Simulation summary

Task: estimate the r2SCANh result for the lutetium tungsten oxide Lu2W3O12 [#15].
Answer: high-frequency dielectric constant 3.85, lowest optical phonon frequency at Γ 43 cm-1 and highest zone-centre vibrational frequency including the LO shift 991 cm-1

Q: What does r2SCANh give for Rb3NaLuTaO6 [#5]?
A: The high-frequency dielectric constant is 3.34, the lowest optical phonon frequency at Γ is 52 cm-1 and the highest zone-centre vibrational frequency including the LO shift is 680 cm-1.

Task: estimate the r2SCAN result for CaZrSiF2 [#156].
Answer: high-frequency dielectric constant 10.32, lowest optical phonon frequency at Γ 122 cm-1, highest zone-centre vibrational frequency including the LO shift 448 cm-1, lowest IR-active phonon frequency 122 cm-1 and static birefringence 3.05

Task: estimate the r2SCAN result for the aluminum oxide Al2O3 [#58].
Answer: high-frequency dielectric constant 2.85, lowest optical phonon frequency at Γ 106 cm-1 and highest zone-centre vibrational frequency including the LO shift 977 cm-1
Experimentally, Al2O3 (phase not stated) has an electronic permittivity of 3.1 (from n squared).